First-principles data

compound & case & functional & remark & shortest bond from adsorbate O to surface Zn [Å] & largest change in O-H bond length on adsorption [Å] \\
\hline
OH adsorbed on hydroxylated wurtzite ZnO(10-10), with 3.0 terminal OH, 3.0 bridging OH and 3.0 H2O per nm² & associative (non-dissociative) adsorption at 0.75 nm⁻² & r2SCAN+rVV10 & the gap nearly closes, so it's sensitive to the cell and method; at best metastable, as a reacted form is lower in r2SCAN+rVV10 & 2.02 & -0.009 \\